We ran HSE06 on TaScBa2O6 in #12 and found that its avg. NN distance at the Sc site (6 neighbors) is 2.120 Å. We ran HSE06 on ScGaK2O4 in #10 and found that its avg. NN distance at the Sc site (6 neighbors) is 2.126 Å. We ran r²SCAN on Sc2Sr2O5 in #12 and found that its avg. NN distance at the Sc site (6 neighbors) is 2.167 Å. We ran r²SCAN on LiAg2Sc3O6 in C2/m and found that its avg. NN distance at the Sc site (6 neighbors) is 2.120 Å. When Sc3BiSe4Te2 in Cm is calculated with r2SCAN+rVV10, the avg. NN distance at the Sc site (6 neighbors) is 2.788 Å. When ScSb3Se3Te3 in #6 is calculated with r2SCAN+rVV10, the avg. NN distance at the Sc site (6 neighbors) is 2.855 Å. When ScBi2O4F in #12 is calculated with r²SCAN, the avg. NN distance at the Sc site (6 neighbors) is 2.161 Å. When thortveitite-type Sc2Ge2O7 in C2/m is calculated with r²SCAN, the avg. NN distance at the Sc site (6 neighbors) is 2.128 Å. We ran r2SCAN+rVV10 on Sc3GaSeTe5 in #6 and found that its avg. NN distance at the Sc site (6 neighbors) is 2.880 Å. We ran r2SCAN+D3(BJ) on Sc4Ge2Br3Cl in #8 and found that its avg. NN distance at the Sc site (6 neighbors) is 2.716 Å. When Sc2Ba2O5 in #12 is calculated with PBEsol, the avg. NN distance at the Sc site (6 neighbors) is 2.238 Å. When YScLi2Se4 in #10 is calculated with r²SCAN, the avg. NN distance at the Sc site (6 neighbors) is 2.741 Å. We ran r²SCAN on Sc3SeS in #10 and found that its avg. NN distance at the Sc site (6 neighbors) is 2.870 Å. When AgScSe2 in #10 is calculated with r²SCAN, the avg. NN distance at the Sc site (6 neighbors) is 2.720 Å.